Computed values

* BeHgCd2S4 [#160], fixed BeHgZn2S4 cell: HSE06 theoretical Eg 2.11 eV
* Cu2ZnBr4 [P-42m]: r2SCAN atomic volume 25.2 Å3/atom
* GaAl5N6 [P31m]: HSE06 theoretical direct gap Eg,dir 5.191 eV, directionally averaged hole effective mass (harmonic mean) 0.679 m₀
* rock-salt SnAs [#225], under an applied pressure of 4 GPa: PBEsol (remark: without LO-TO splitting) ω_max(Γ) 118 cm⁻¹
* MoAs [#187]: r2SCAN atomic volume 16.2 Å3/atom
* LuFCl2 [C2/c]: r2SCAN atomic volume 19.5 Å3/atom
* CaLaIr2Sn2 [#99]: r2SCAN a-axis lattice constant 4.462 angstrom, unit-cell parameter c 7.253 angstrom, calculated density 9.210 g/cm^3, ⟨dNN⟩ 2.843 angstrom, average distance between Ir and its 4 nearest neighbours 2.712 angstrom
* Mg2HgZn2Se5 [I-4m2]: PET-MAD-S 1.6+D3(BJ) (machine-learned potential) elastic stiffness coefficient c44 27.89 GPa, Voigt-Reuss-Hill Poisson ratio ν_VRH 0.334, longitudinal acoustic velocity (polycrystalline average) 3.976 km s⁻¹, transverse elastic wave velocity in the polycrystal 1.985 km s⁻¹, Debye temperature ΘD from the average sound velocity 226.7 K
* TiN [#221]: SCAN (remark: doubtful: the cell isn't fully relaxed) net magnetic moment μ 0.15 μ_B/atom
* TaCo2B4 [#71]: optB88-vdW E_form -0.48 eV per atom
* Cs6Te2SeS [#143]: r²SCAN+SOC theoretical Eg 1.74 eV
* Ba2RuGaO6 [#225]: v2-sregTM (remark: not the ground state) effective mass of electrons 1.06 m₀